Computed values

With HSE06, we obtain for CsKH2I4 (space group I422) (at 0.5 GPa) a calculated E_gap of 4.73 eV.

Calculations on TiFeNiAl (space group F4̄3m) (+3% (001) biaxial strain) with mBEEF yield a total magnetic moment per atom of 0.25 Bohr magnetons per atom.